Computed values

* otherwise hydrogen-terminated Si(001) 2x1 surface, reaction Si3H8(g) → Si2H5* + SiH3* (dissociative adsorption) at the two atoms of one dimer (bare Si and bare Si), surface supercell of 2.36 nm²: HSE06-D3(BJ)//r²SCAN+rVV10 with a CCSD(T) cluster correction (remark: r2SCAN+rVV10 missed its lab check on barriers; a lower path may exist) activation barrier (from the adsorbed state) 0.78 eV, transition-state energy (relative to the separated reactants) 0.14 eV, reverse barrier 3.06 eV, overall barrier (largest rise from any state to a later one) 0.78 eV
* adsorbate-free Si(001)-(2×1) with one P atom immediately below the reaction site, reaction SiH3CH3(g) → SiH2CH3* + H* (dissociative adsorption) at the two atoms of one dimer (bare Si and bare Si), surface supercell of 2.36 nm²: RPBE//r²SCAN+rVV10 (remark: r2SCAN+rVV10 missed its lab check on barriers) activation barrier (from the adsorbed state) 0.32 eV, transition-state energy (relative to the separated reactants) 0.35 eV, reverse barrier 2.03 eV, overall barrier (largest rise from any state to a later one) 0.35 eV
* α-cristobalite SiO2(101) with 4.9 single silanols per nm², etch step (*O)3Si(SH) + H2O(g) → (*O)2Si(OH)(SH) + *OH (H2O breaking the Si-O back bond), 1.63 nm² cell: HSE06-D3(BJ)//r²SCAN+rVV10 with a CCSD(T) cluster correction (remark: r2SCAN+rVV10 missed its lab check on barriers) activation barrier (from the adsorbed state) 1.96 eV, transition-state energy (relative to the separated reactants) 1.42 eV, reverse barrier 0.40 eV
* bare α-Al2O3(0001), reaction HfCl3* → HfCl2* + Cl* (further dissociation; following HfCl4 → HfCl3* + Cl*; the grafted Hf is bonded to three O of the surface), 1.37 nm² cell: rev-vdW-DF2//r²SCAN+rVV10 (remark: not checked against measurements; a lower path may exist) activation barrier (from the start of the path) 2.22 eV, reverse barrier 0.85 eV
* H-terminated Si0.5Ge0.5(001)-(2×1), pseudomorphically strained to Si (−2.0%), reaction SiH4(g) + H* → SiH3* + H2(g) (exchange with a surface group; the molecule's Si atom gives one of its own H atoms to the leaving group, and takes the surface's) at a surface Si atom, surface supercell of 2.36 nm²: RPBE//r²SCAN+rVV10 (remark: not checked against measurements; one random arrangement of the alloy) activation barrier (from the adsorbed state) 2.21 eV, transition-state energy (relative to the separated reactants) 2.38 eV, reverse barrier (from the adsorbed products) 2.31 eV, overall barrier (largest rise from any state to a later one, desorption included) 2.38 eV
* clean (110) surface of GaAs, reaction Mg(C5H5)2(g) → MgC5H5* + C5H5* (dissociative adsorption; MgC5H5 goes to the As atom and C5H5 to the Ga atom) at two bonded surface atoms (bare Ga and bare As), surface supercell of 1.35 nm²: rev-vdW-DF2//r²SCAN+rVV10 (remark: r2SCAN+rVV10 missed its lab check on barriers; the saddle covers only part of the step) activation barrier (from the adsorbed state) 0.59 eV, transition-state energy (relative to the separated reactants) -0.07 eV, reverse barrier 0.48 eV, overall barrier (largest rise from any state to a later one) 0.59 eV
* amorphous InGaZnO4 surface bearing 6.9 OH per square nanometre, etch step *Ga + *OH + HF(g) + NH3(g) → *Ga-F + H2O(g) + NH3(g) (HF turning OH into H2O, with NH3 as the proton's relay, with its F going to Ga), cell area 1.16 nm²: r²SCAN+rVV10 (remark: not checked against measurements; a higher saddle may lie on the way; one patch of a glass that a learned potential made; the saddle covers only a later part of the step; the surface is metastable, as it has a lower form) activation barrier (from the start of the path) 0.22 eV, transition-state energy (relative to the separated reactants) -1.82 eV, overall barrier (largest rise from any state to a later one, desorption included) 1.70 eV
* pristine InP(110), reaction Si2H6(g) → SiH3* + SiH3* (dissociative adsorption; SiH3 goes to the In atom and SiH3 to the P atom) at two top atoms that surface each other across a trough (bare In and bare P), simulation cell of area 1.47 nm²: RPBE//r²SCAN+rVV10 (remark: r2SCAN+rVV10 missed its lab check on barriers) activation barrier (from the adsorbed state) 0.93 eV, transition-state energy (relative to the separated reactants) 1.13 eV, reverse barrier 0.95 eV, overall barrier (largest rise from any state to a later one) 1.13 eV
* a-Ta2O5 slab with 4.7 surface OH per nm², reaction OH* + BuSH → SBu* + H2O (BuSH = butanethiol), supercell area of 1.27 nm²: r²SCAN+rVV10 (remark: this method missed its lab check on barriers; a lower path may exist; one patch of a glass that a learned potential made; the slab has a lower form) activation barrier (from the adsorbed state) 1.09 eV, transition-state energy (relative to the separated reactants) -0.17 eV
* hydroxylated wurtzite ZnO(0001), with 5.6 bridging OH per nm², reaction SiMe3(NMe2) → SiMe3* + NMe2* (SiMe3(NMe2) = (dimethylamino)trimethylsilane), 1.08 nm² cell: r²SCAN+rVV10 (remark: this method missed its lab check on barriers; includes a rearrangement of the surface; the polar slab has an unscreened field; the saddle may be that of another motion) activation barrier (from the adsorbed state) 0.62 eV
* Mo(110), with half a layer of O in threefold hollows (2×1), etch step *Mo + *OH + HF(g) → *Mo-F + H2O(g) (HF turning OH into H2O; once the site has reacted with 1 HF), cell area 1.12 nm²: rev-vdW-DF2//r²SCAN+rVV10 (remark: not checked against measurements; a lower path may exist) activation barrier (from the adsorbed state) 0.36 eV, transition-state energy (relative to the separated reactants) -0.18 eV, reverse barrier (from the adsorbed products) 0.04 eV
* clean Si0.75Ge0.25(001) 2x1, reaction PH3(g) → PH2* + H* (dissociative adsorption) at the two atoms of one dimer (bare Si and bare Si), surface supercell of 2.41 nm²: RPBE//r²SCAN+rVV10 (remark: r2SCAN+rVV10 missed its lab check on barriers; one random arrangement of the alloy) activation barrier (from the adsorbed state) 0.80 eV, transition-state energy (relative to the separated reactants) 0.02 eV, reverse barrier 1.72 eV